- reaction MoH2(EtCp)2(g) + 7 HCHO(g) → Mo(s) + 7 C2H2(g) + 7 CO(g) + 10 H2(g): RPBE//rev-vdW-DF2 (remark: this method missed its lab check, putting depositions too far uphill) E_elec(products) − E_elec(reactants) 18.06 eV, ΔG_rxn (200 °C, each gas at 1 bar) 4.81 eV, ΔG_rxn (300 °C, each gas at 1 bar) 2.53 eV, ΔG_rxn (400 °C, each gas at 1 bar) 0.23 eV
- reaction 3 IrCl(CO)3(g) + 13/2 SiH4(g) → Ir3Si5(s) + 3/2 SiCl2(g) + 9 CO(g) + 13 H2(g): r²SCAN+rVV10//rev-vdW-DF2 (remark: this method missed its lab check, putting depositions too far uphill) E_elec(products) − E_elec(reactants) 0.04 eV, ΔG_rxn (200 °C, each gas at 1 bar) -8.80 eV, ΔG_rxn (300 °C, each gas at 1 bar) -10.45 eV, ΔG_rxn (400 °C, each gas at 1 bar) -12.12 eV
- the reaction Ti(N(CH3)2)4(g) + 3/2 [AlCl3]2(g) + 5/2 H2(g) → Al3Ti(s) + 4 CH3NCH2(g) + 9 HCl(g): r²SCAN+rVV10//rev-vdW-DF2 (remark: this method missed its lab check, putting depositions too far uphill) E_elec(products) − E_elec(reactants) 17.04 eV, ΔG_rxn (200 °C, each gas at 1 bar) 10.85 eV, ΔG_rxn (300 °C, each gas at 1 bar) 9.71 eV, ΔG_rxn (400 °C, each gas at 1 bar) 8.56 eV
- overall reaction RhH(PF3)4(g) + (1/4)CH3CH2OH(g) → Rh(s) + 4PF3(g) + (1/2)CH4(g) + (1/4)H2O(g): optB88-vdW//rev-vdW-DF2 (remark: this method missed its lab check, putting depositions too far uphill) E_elec(products) − E_elec(reactants) 1.43 eV, ΔG_rxn (200 °C, each gas at 1 bar) -1.35 eV, ΔG_rxn (300 °C, each gas at 1 bar) -1.89 eV, ΔG_rxn (400 °C, each gas at 1 bar) -2.41 eV
- reaction RuCl2(CO)3(g) + 3 N2O(g) → Ru(s) + 3 CO2(g) + Cl2(g) + 3 N2(g): rev-vdW-DF2 (remark: this method missed its lab check, putting depositions too far uphill) E_elec(products) − E_elec(reactants) -6.46 eV, ΔG_rxn (200 °C, each gas at 1 bar) -8.32 eV, ΔG_rxn (300 °C, each gas at 1 bar) -8.68 eV, ΔG_rxn (400 °C, each gas at 1 bar) -9.04 eV
- reaction B2H6(g) → 2 B(s) + 3 H2(g): rev-vdW-DF2 (remark: not checked against measurements) E_elec(products) − E_elec(reactants) -0.13 eV, ΔG_rxn (200 °C, each gas at 1 bar) -1.41 eV, ΔG_rxn (300 °C, each gas at 1 bar) -1.61 eV, ΔG_rxn (400 °C, each gas at 1 bar) -1.82 eV
- reaction 10/13 Al3Ta(s) + Ta(CH3)3Cl2(g) → 0.4103 Al4C3(s) + 2/3 AlCl3(s) + 23/13 TaC(s) + 9/2 H2(g): optB88-vdW//rev-vdW-DF2 (remark: this method missed its lab check, putting depositions too far uphill) E_elec(products) − E_elec(reactants) -2.87 eV, ΔG_rxn (200 °C, each gas at 1 bar) -5.04 eV, ΔG_rxn (300 °C, each gas at 1 bar) -5.33 eV, ΔG_rxn (400 °C, each gas at 1 bar) -5.62 eV
- the reaction 2 Ru(acac)3(g) + 21/2 [AlH(CH3)2]2(g) → Ru2Al3(s) + 4 AlH2(acac)(g) + 14 Al(CH3)3(g) + 2 Hacac(g) + 11/2 H2(g), Hacac: acetylacetone (enol), acac: acetylacetonate: RPBE//rev-vdW-DF2 (remark: this method missed its lab check, putting depositions too far uphill) E_elec(products) − E_elec(reactants) -4.73 eV, ΔG_rxn (200 °C, each gas at 1 bar) -15.19 eV, ΔG_rxn (300 °C, each gas at 1 bar) -17.18 eV, ΔG_rxn (400 °C, each gas at 1 bar) -19.18 eV
- the reaction 2 RuCl4(g) + 7 SiH4(g) → Ru2Si3(s) + 4 SiCl2(g) + 14 H2(g): RPBE//rev-vdW-DF2 (remark: this method missed its lab check, putting depositions too far uphill) E_elec(products) − E_elec(reactants) -6.77 eV, ΔG_rxn (200 °C, each gas at 1 bar) -12.23 eV, ΔG_rxn (300 °C, each gas at 1 bar) -13.25 eV, ΔG_rxn (400 °C, each gas at 1 bar) -14.29 eV
- reaction Ir(EtCp)(cod)(g) + 81/2 H2O2(g) → Ir(s) + 15 CO2(g) + 51 H2O(g), cod: 1,5-cyclooctadiene: rev-vdW-DF2 (remark: this method missed its lab check, putting depositions too far uphill) E_elec(products) − E_elec(reactants) -124.98 eV, ΔG_rxn (200 °C, each gas at 1 bar) -141.98 eV, ΔG_rxn (300 °C, each gas at 1 bar) -145.33 eV, ΔG_rxn (400 °C, each gas at 1 bar) -148.60 eV
- the reaction Mo(CO)6(g) + 2 SiH4(g) → MoSi2(s) + 6 CO(g) + 4 H2(g): r²SCAN+rVV10//rev-vdW-DF2 (remark: this method missed its lab check, putting depositions too far uphill) E_elec(products) − E_elec(reactants) 3.42 eV, ΔG_rxn (200 °C, each gas at 1 bar) -1.33 eV, ΔG_rxn (300 °C, each gas at 1 bar) -2.22 eV, ΔG_rxn (400 °C, each gas at 1 bar) -3.12 eV
- the reaction RuCp2(g) + AlH3(N(CH3)3)(g) → RuAl(s) + 2 CpH(g) + N(CH3)3(g) + 1/2 H2(g): r²SCAN+rVV10//rev-vdW-DF2 (remark: this method missed its lab check, putting depositions too far uphill) E_elec(products) − E_elec(reactants) -1.20 eV, ΔG_rxn (200 °C, each gas at 1 bar) -2.27 eV, ΔG_rxn (300 °C, each gas at 1 bar) -2.50 eV, ΔG_rxn (400 °C, each gas at 1 bar) -2.73 eV
- reaction Co(iPr-dad)2(g) + 2 SiH4(g) → CoSi2(s) + 8/3 CH3CCH(g) + 2 CH3CN(g) + C2H4(g) + 2 HCN(g) + 26/3 H2(g), iPr-dad: 1,4-diisopropyl-1,4-diazabutadiene: r²SCAN+rVV10//rev-vdW-DF2 (remark: this method missed its lab check, putting depositions too far uphill) E_elec(products) − E_elec(reactants) 12.13 eV, ΔG_rxn (200 °C, each gas at 1 bar) 1.02 eV, ΔG_rxn (300 °C, each gas at 1 bar) -0.92 eV, ΔG_rxn (400 °C, each gas at 1 bar) -2.88 eV
- reaction Ir(Me-amd)(CO)2(g) + 1/2 [AlI3]2(g) → IrAl(s) + CH3NC(CH3)NCH2(g) + 2 CO(g) + 1/2 H2(g) + 3/2 I2(g), Me-amd: N,N'-dimethylacetamidinate: r²SCAN+rVV10//rev-vdW-DF2 (remark: this method missed its lab check, putting depositions too far uphill) E_elec(products) − E_elec(reactants) 4.23 eV, ΔG_rxn (200 °C, each gas at 1 bar) 1.71 eV, ΔG_rxn (300 °C, each gas at 1 bar) 1.26 eV, ΔG_rxn (400 °C, each gas at 1 bar) 0.80 eV
- the reaction 4 IrSi(s) + SiH4(g) → Ir4Si5(s) + 2 H2(g): r²SCAN+rVV10//rev-vdW-DF2 (remark: not checked against measurements) E_elec(products) − E_elec(reactants) -0.76 eV, ΔG_rxn (200 °C, each gas at 1 bar) -1.17 eV, ΔG_rxn (300 °C, each gas at 1 bar) -1.25 eV, ΔG_rxn (400 °C, each gas at 1 bar) -1.33 eV
- the reaction 8/3 MoSi2(s) + Mo(CO)6(g) → 3 SiO2(s) + 11/3 MoC(s) + 7/3 SiC(s): r²SCAN+rVV10//rev-vdW-DF2 (remark: this method missed its lab check, putting depositions too far uphill) E_elec(products) − E_elec(reactants) -17.69 eV, ΔG_rxn (200 °C, each gas at 1 bar) -15.62 eV, ΔG_rxn (300 °C, each gas at 1 bar) -15.19 eV, ΔG_rxn (400 °C, each gas at 1 bar) -14.76 eV
- reaction Cu(P(CH3)3)(acac)(g) + 3 Al(CH3)3(g) → CuAl2(s) + Al(acac)(CH3)2(g) + P(CH3)3(g) + 7/16 CH2CCHCCH(g) + 77/16 CH4(g), acac: acetylacetonate: rev-vdW-DF2 (remark: this method missed its lab check, putting depositions too far uphill) E_elec(products) − E_elec(reactants) -3.42 eV, ΔG_rxn (200 °C, each gas at 1 bar) -4.60 eV, ΔG_rxn (300 °C, each gas at 1 bar) -4.84 eV, ΔG_rxn (400 °C, each gas at 1 bar) -5.07 eV
- reaction 2 Co(CH2CHCH2)(CO)3(g) + SiHCl3(g) → Co2Si(s) + C2H4(g) + 2 C2H2(g) + 6 CO(g) + 3 HCl(g): optB88-vdW//rev-vdW-DF2 (remark: this method missed its lab check, putting depositions too far uphill) E_elec(products) − E_elec(reactants) 10.69 eV, ΔG_rxn (200 °C, each gas at 1 bar) 3.80 eV, ΔG_rxn (300 °C, each gas at 1 bar) 2.52 eV, ΔG_rxn (400 °C, each gas at 1 bar) 1.26 eV
- reaction Rh(C2H4)2Cp(g) + 2 AlH(CH3)2(g) → RhAl(s) + AlCp(g) + 1/3 CH2CHCCH(g) + 2 C2H4(g) + H2(g) + 8/3 CH4(g): rev-vdW-DF2 (remark: this method missed its lab check, putting depositions too far uphill) E_elec(products) − E_elec(reactants) -2.38 eV, ΔG_rxn (200 °C, each gas at 1 bar) -4.53 eV, ΔG_rxn (300 °C, each gas at 1 bar) -4.96 eV, ΔG_rxn (400 °C, each gas at 1 bar) -5.37 eV
- reaction 5 Al3Sc(s) + [Al(N(CH3)2)3]2(g) → 4 Al4C3(s) + AlN(s) + 5 ScN(s) + 18 H2(g): rev-vdW-DF2 (remark: this method missed its lab check, putting depositions too far uphill) E_elec(products) − E_elec(reactants) -10.71 eV, ΔG_rxn (200 °C, each gas at 1 bar) -23.68 eV, ΔG_rxn (300 °C, each gas at 1 bar) -25.50 eV, ΔG_rxn (400 °C, each gas at 1 bar) -27.38 eV
- reaction of CoH(PF3)4(g) with AlH(CH3)2(g) to give CoAl(s), 4 PF3(g) and 2 CH4(g): optB88-vdW//rev-vdW-DF2 (remark: this method missed its lab check, putting depositions too far uphill) E_elec(products) − E_elec(reactants) -0.80 eV, ΔG_rxn (200 °C, each gas at 1 bar) -3.47 eV, ΔG_rxn (300 °C, each gas at 1 bar) -4.01 eV, ΔG_rxn (400 °C, each gas at 1 bar) -4.53 eV
- the reaction 4/3 NiAl(s) + Al(CH3)2Cl(g) → 2/3 Ni2Al3(s) + 1/3 AlCl3(s) + 1/2 C(s) + 3/2 CH4(g): RPBE//rev-vdW-DF2 (remark: this method missed its lab check, putting depositions too far uphill) E_elec(products) − E_elec(reactants) -0.90 eV, ΔG_rxn (200 °C, each gas at 1 bar) -0.70 eV, ΔG_rxn (300 °C, each gas at 1 bar) -0.67 eV, ΔG_rxn (400 °C, each gas at 1 bar) -0.63 eV
- the reaction [AlH(CH3)2]2(g) + 1/2 [NiCl2]2(g) → Ni(s) + Al(CH3)3(g) + Al(CH3)Cl2(g) + H2(g): optB88-vdW//rev-vdW-DF2 (remark: this method missed its lab check, putting depositions too far uphill) E_elec(products) − E_elec(reactants) -2.36 eV, ΔG_rxn (200 °C, each gas at 1 bar) -3.32 eV, ΔG_rxn (300 °C, each gas at 1 bar) -3.50 eV, ΔG_rxn (400 °C, each gas at 1 bar) -3.69 eV
- reaction 6 AlH3(N(CH3)3)(g) + 1/2 [ScBr3]2(g) → Al3Sc(s) + 3 AlBr(g) + 6 N(CH3)3(g) + 9 H2(g): RPBE//rev-vdW-DF2 (remark: this method missed its lab check, putting depositions too far uphill) E_elec(products) − E_elec(reactants) 3.14 eV, ΔG_rxn (200 °C, each gas at 1 bar) -4.18 eV, ΔG_rxn (300 °C, each gas at 1 bar) -5.59 eV, ΔG_rxn (400 °C, each gas at 1 bar) -7.02 eV